Calculated properties

At the r2SCAN level, monoclinic LiIn₂Te₃I (space group Cm, #8) shows a high-frequency relative permittivity of 6.36.